Calculated properties

formula; space group; system; functional; remark; aluminum-27 A-tensor principal value closest to zero [MHz]; intermediate-magnitude principal value of the ²⁷Al hyperfine tensor [MHz]; ²⁷Al principal hyperfine constant Aii (largest in magnitude) [MHz]
wurtzite AlN; P63mc; O_N-Zr_Al pair, charge -1, spin 1/2, about Cs symmetry, nucleus: Al with 4 N at 1.85 to 1.89 Å, 3.32 Å from the atom with the most spin, mean of 2 alike; HSE06; the isotropic part lacks core polarization; 22.0; 22.4; 26.4